Simulation summary

a-Al2O3 (7.2 OH/nm²), reaction O-H* + MoO2(acac)2 → O-MoO2(acac)* + Hacac (MoO2(acac)2 = bis(acetylacetonato)dioxomolybdenum) at a full inhibitor layer of bis(dimethylamino)dimethylsilane (bound by SiMe2(NMe2)2 + H* → SiC4H12N* + C2H7N; 1.8 per nm²), 1.11 nm² supercell, gas pressure 10 Pa
functional: transition-state theory on HSE06-D3(BJ)//r2SCAN+rVV10
remark: not checked against measurements; a higher saddle may lie on the way; an unconfirmed saddle; crowded by its periodic images; one patch of a glass that a learned potential made; the slab has a lower form; with estimated vibrations
Arrhenius activation energy of the surface reaction starting from the adsorbed state at 250 °C: 0.86 eV
log10 of the first-order rate constant for reaction of the adsorbed species, in s⁻¹, at 250 °C: 1.7